compound, symmetry, case, method, absorption edge at α = 10 μm⁻¹ [eV], R at 589 nm [%], refractive index at a wavelength of 589 nm, imaginary part of the refractive index at 589 nm, refractive index at a wavelength of 193 nm, imaginary part of the refractive index at 193 nm
Na2ScBiSe2S2, "P2/m, monoclinic", -, LC-ωPBE, 7.685, 12.63, 2.103, 0.000, 2.580, 0.000
Au2HgSiSe4, "Pmn2_1, orthorhombic", -, EV93, 2.056, 36.19, 3.927, 0.582, 1.801, 1.771
BaZn2Si2O7, Cmcm, +1.5% shear strain between [100] and [001], r2SCAN, 5.795, 6.933, 1.715, 0.000, 1.936, 0.250
Y2SiCrO8, "I-4, tetragonal", at 6 GPa, HSE06, 2.292, 21.50, 2.725, 0.096, 1.935, 0.743